Calculated properties

With DFT-PBEsol, we obtain for a (110)-oriented slab of intermetallic TaNbCrRu (about 11 Å thick, with Ti for the outermost Cr) a work function of 4.52 eV. Calculations on the (10-11) surface of Y4Pd2Ag (R-3m) (4.2 Å film) with BLYP yield a work function of 1.39 eV. With DFT-HSE06, we obtain for a (001)-oriented surface of uranium technetium carbide (UTcC$_{2}$) (Pnma, #62) (5.5 Å film) a work function of 4.93 eV. With TM, we obtain for the Pd$_{2}$AsSe (001) surface (P2$_{1}$/c, #14) (8.5 Å film) a work function of 5.00 eV. With DFT-r2SCAN, we obtain for the intermetallic PtCu$_{3}$ (11-20) surface (R-3m, #166) (6.6 Å film) a work function of 4.57 eV. With rev-vdW-DF2, we obtain for the TaSiC$_{2}$ (010) surface (Cm, #8) (8.1 Å film) a work function of 4.22 eV. With DFT-PBEsol, we obtain for a (110)-oriented slab of intermetallic Zr$_{3}$Ti$_{2}$Zn (about 9 Å thick) a work function of 3.95 eV. With DFT (LDA), we obtain for a (110) film of WIr (about 8 Å thick ({100} on the underlying cubic axes), with Co for the outermost Ir) a work function of 4.66 eV.